DFT results

compound & space group & method & result \\
\hline
TiTaC2 & P4/mmm & r2SCAN & average Bader charge of Ti 1.77 e; average Bader charge of Ta 2.07 e; average Bader charge of C -1.92 e \\
MgRh6Ir & Fm-3m & r2SCAN & average Bader charge of Mg 1.63 e; average Bader charge of Rh -0.23 e; average Bader charge of Ir -0.24 e \\
Hf4Rh12P & Im-3m & r2SCAN & average Bader charge of Hf 1.81 e; average Bader charge of Rh -0.63 e; average Bader charge of P 0.35 e \\
LaScO2Te & Cmcm & r2SCAN & average Bader charge of La 2.00 e; average Bader charge of Sc 2.02 e; average Bader charge of O -1.37 e; average Bader charge of Te -1.28 e \\
ScMgIrPt & F-43m & r2SCAN & average Bader charge of Sc 1.65 e; average Bader charge of Mg 1.62 e; average Bader charge of Ir -1.66 e; average Bader charge of Pt -1.61 e \\
Yb2AmNbO6 & Pc & r2SCAN & average Bader charge of Yb 1.86 e; average Bader charge of Am 1.72 e; average Bader charge of Nb 2.75 e; average Bader charge of O -1.36 e \\
NaZnSbSe3 & P21/m & r²SCAN+rVV10 & average Bader charge of Na 0.87 e; average Bader charge of Zn 0.76 e; average Bader charge of Sb 1.06 e; average Bader charge of Se -0.90 e \\
YAsS4 & P-1 & r²SCAN+rVV10 & average Bader charge of Y 2.04 e; average Bader charge of As 1.17 e; average Bader charge of S -0.80 e \\